Computed values

We ran HSE06 hybrid DFT on Sn_Nb in D022 niobium trialuminide (space group I4/mmm) (1/9 substitution) and found that its density of states within about 0.4 eV of the Fermi level is 0.224 states/eV per atom.
We ran MVS on intermetallic Ni₂Al₃ (space group I4/mmm) and found that its calculated band gap is 0.00 eV.
We ran r2SCAN+SOC on I_Se (site 1 of 4) in tantalum(IV) selenide (space group P-6m2) (1/24 substitution) and found that its density of states within about 0.4 eV of the Fermi level is 0.589 states/eV per atom.
We ran DFT-LDA on a neutral Bi vacancy in RbGaBiH (space group P3m1) (36-atom cell, from the pure elements) (remark: doubtful: it includes the strain energy of another functional's geometry) and found that its formation energy is 2.59 eV.
When intermetallic Zr₆FeNi (space group Fmmm) is calculated with PBEsol+DMFT, the calculated band gap is 0.00 eV.
When S_O in FrHO (space group Cmc2₁) (x_S = 8.33%) is calculated with HSE06 hybrid DFT, the calculated widest gap near the Fermi level is 2.929 eV and the calculated gap between filled and empty levels is 2.929 eV.
When Hf2CoN2 (space group I4/mmm) is calculated with r2SCAN meta-GGA, the lowest optical phonon at the zone centre (negative if imaginary) is 128.7 cm⁻¹.
We ran r2SCAN+SOC on neutral V_S (site 7 of 7) in MoNb₃S₇Se (space group R3m) (36-atom supercell, referenced to the pure elements) (remark: doubtful: it includes the strain energy of another functional's geometry) and found that its formation energy is 2.32 eV.
We ran BLYP on a (110)-oriented slab of intermetallic NbPdZn₂ (around 8 Å in thickness, indices relative to the ordered structure's axes, outermost Nb exchanged for Ta) and found that its density of states within about 0.2 eV of the Fermi level is 0.682 states/eV per atom.
We ran HISS on the (010) surface plane of K₂HgTe₂ (potassium mercury telluride) (space group C2/m) (10.6-Å-thick slab) (remark: doubtful: it includes the strain energy of another functional's geometry) and found that its surface energy is 0.12 J/m².
When neutral V_K (site 1 of 2) in RbK₂LaI₆ (rubidium potassium lanthanum iodide) (space group R3) (30-atom host supercell) is calculated with HISS, the calculated widest gap near the Fermi level is 4.779 eV, the calculated gap between filled and empty levels is 0.000 eV, the net spin moment of the cell is 1 μB and the largest spin moment on one atom is 0.188 μB.
When CaNbSn (space group I4/mmm) is calculated with HISS, the calculated band gap is 0.00 eV.